Computed values

We ran r2SCAN+rVV10 on the Rh(111) surface carrying 12.1 adsorbed sulfur atoms per nm², with no termination before adsorption (0.75 nm² slab cell) (remark: a rebuilt layer, which a real surface needn't reach; from a provisional projection; r2SCAN+rVV10's magnetism here may be an artefact) and found that its mean ICOHP before the modification step for the back bonds to rhodium that remain intact, at a lifted surface rhodium atom bonded to 4 of the added sulfur atoms is -1.31 eV and its ICOHP averaged over the remaining back bonds to Rh after the modification step, for a lifted surface Rh bonded to 4 of the added S atoms is -0.50 eV.